{"compound": "Ru₂Ir", "space_group": "C2/m, monoclinic", "method": "r2SCAN", "mean Bader charge (Ru) [e]": 0.15, "mean Bader charge (Ir) [e]": -0.30}
{"compound": "NbFeAs", "space_group": "Pnma, orthorhombic", "method": "r2SCAN", "shear modulus [GPa]": 72.0, "Young's modulus [GPa]": 188, "Poisson ratio": 0.31, "density [g/cm³]": 8.44, "hydrostatic bulk modulus [GPa]": 162, "universal anisotropy index": 0.85}
{"compound": "Bi₂CdO₂Se₂", "space_group": "P4₂/nmc, tetragonal", "method": "r²SCAN shifted to the HSE06 gap", "refractive index at 589 nm (across c)": 3.52, "refractive index at 589 nm (along c)": 3.09}
{"compound": "La₆SbAs₃P₂", "space_group": "C2/m, monoclinic", "method": "r²SCAN+rVV10", "states at Fermi level with spin-orbit coupling [per eV per atom]": 0.05}